| formula | space group | functional | result |
|---|---|---|---|
| Ga5MoHf2 | I4/mmm | DFT (r2SCAN) | mean Bader basin volume (Hf) 14.3 Å³; mean Bader basin volume (Mo) 18.5 Å³; mean Bader basin volume (Ga) 17.1 Å³ |
| InNi9Y2 | Cmmm | DFT (r2SCAN) | mean Bader basin volume (Y) 14.6 Å³; mean Bader basin volume (Ni) 13.6 Å³; mean Bader basin volume (In) 18.0 Å³ |
| Ga12AuY4 | Im-3m | DFT (r2SCAN) | mean Bader basin volume (Y) 15.8 Å³; mean Bader basin volume (Au) 24.9 Å³; mean Bader basin volume (Ga) 19.4 Å³ |
| AgZr6Te2 | P-62m | DFT (r2SCAN) | mean Bader basin volume (Zr) 18.9 Å³; mean Bader basin volume (Ag) 25.4 Å³; mean Bader basin volume (Te) 30.9 Å³ |
| Ga3PtBa2 | Pmm2 | DFT (r2SCAN) | mean Bader basin volume (Ba) 28.5 Å³; mean Bader basin volume (Pt) 32.0 Å³; mean Bader basin volume (Ga) 25.7 Å³ |
| C10H20MoN2O2 | P-1 | r2SCAN+rVV10 | mean Bader basin volume (N) 11.9 Å³; mean Bader basin volume (H) 6.6 Å³; mean Bader basin volume (Mo) 14.5 Å³; mean Bader basin volume (C) 8.2 Å³; mean Bader basin volume (O) 15.5 Å³ |
| RbCsSiSeS2 | C2/m | r2SCAN+rVV10 | mean Bader basin volume (Cs) 38.8 Å³; mean Bader basin volume (Rb) 28.9 Å³; mean Bader basin volume (Si) 6.7 Å³; mean Bader basin volume (Se) 43.8 Å³; mean Bader basin volume (S) 36.1 Å³ |
| Cu2RhY3 | P-3m1 | DFT (r2SCAN) | mean Bader basin volume (Y) 15.9 Å³; mean Bader basin volume (Rh) 29.2 Å³; mean Bader basin volume (Cu) 23.0 Å³ |